[HSE06] beta-ZrSi (remark: doubtful: it includes the strain energy of another functional's geometry): E_form = -1.03 eV atom⁻¹ [experiment: ZrSi (phase not stated): formation enthalpy = -148 kJ/mol]
[PBEsol] IrAgIn2 (Pmmm): V/N = 17.9 Å³ per atom
[MACE-MPA-0 (machine-learned potential)] cubic In4Sb3Bi (P-43m, no. 215), +4.5% biaxial strain in the (001) plane: total energy per atom referenced to zero strain = 17.88 meV/atom, direction-averaged in-plane stress σip (positive for tension) = 1.716 GPa
[r2SCAN] Pb4S3Se (C2/m) (remark: doubtful): CBM effective mass = 0.17 mₑ
[WC] CaO, +5.4% shear strain between [110] and [001]: computed minimum direct band gap = 3.829 eV [experiment: unstrained CaO (NaCl structure, Fm-3m): smallest direct gap = 6.88 eV (2 K, at X)]
[r2SCAN+D3(BJ)] rhombohedral Sn2CdZnO6 (R3, no. 146): computed bandgap = 1.72 eV
[PET-OMat-S (machine-learned potential)] PtCuIn4 (I422): E_form = -0.20 eV atom⁻¹
[PET-OMat-S (machine-learned potential)] monoclinic GaAlW2S8 (Cm, no. 8), +2.25% shear strain between [010] and [100] (remark: without LO-TO splitting): top zone-centre optical mode = 437 cm⁻¹